Computed values

| compound | system | method | remark | result |
|---|---|---|---|---|
| hydroxylated α-Al2O3(0001), with 15.3 bridging OH per nm² | O atom (in Cl3HMoO; bonded to H and Mo; accepting an H bond from O) of the adsorbed product of the step O-MoCl4* + H2O → O-MoCl3(OH)* + HCl (earlier: MoCl5 binds at O-H and loses Cl as HCl), coverage 0.73 per nm² | r2SCAN+rVV10 | the product may have lower forms | oxygen–hydrogen bond length 0.97 Å; oxygen–molybdenum bond length 1.92 Å; H-bond distance as acceptor, measured to the H on the donor O 2.07 Å; Δz above the uppermost heavy atom of the adsorbate-free surface 2.6 Å |
| SiO<sub>2</sub>(101) (α-cristobalite, single SiOH: 4.9 nm⁻²) | surface O atom (bonded to H, and to C of the adsorbate; accepting an H bond from O, donating an H bond to O; 1.0 Å above the adsorbate-free surface's top heavy atom) beside reacted C2H2 (turned into C2H3O (with OH from the slab, on Si)), surface coverage 0.61 nm⁻² | r2SCAN+rVV10 | other products may be lower | oxygen–hydrogen bond length 0.98 Å; substrate–adsorbate bond distance d(O–C) 1.36 Å; donated H-bond length (H···O) 1.81 Å; H-bond distance as acceptor, measured to the H on the donor O 1.83 Å |